Simulation summary

* diamond-cubic Ge (Fd-3m, no. 227), sulfur substitutional complexed with a bismuth substitutional, at the measured lattice, charge -1, atom: Ge with 1 S at 2.27 Å and 3 Ge at 2.42 to 2.49 Å, 2.3 Å from the defect: r2SCAN Bader charge of Ge (ground state) 0.27 e, change in the Bader charge of Ge (from the perfect crystal) 0.27 e